{"formula": "UNiGa5 intermetallic", "sg": "P4/mmm", "case": "neutral Ni on the Ga site (NiGa) (12-fold site), 28-atom cell", "xc": "r2SCAN", "remark": "not the ground state; doubtful", "total spin magnetic moment of the cell [μ_B]": 9.676}
{"formula": "Ba6Ni5O15 (barium nickel oxide)", "sg": "R32", "case": "substitutional Co on the Ni site (CoNi) (site 3 of 3), 1 in 5", "xc": "r2SCAN", "total spin magnetic moment of the cell [μ_B]": 3.002, "largest local spin magnetic moment μ_spin [μ_B]": 1.754}